VMgO₃ (Cmcm) by DFT (r2SCAN) => net magnetic moment 0.2 μB/atom
GaPt₆Cr (P4/mmm), Mn at the Ga position, 1 in every 4 substituted by DFT (r2SCAN) => lattice constant a 3.906 Å, lattice constant c 7.804 Å, mean distance from the doped site to its 12 nearest neighbours 2.767 Å, change in volume per atom -0.040 %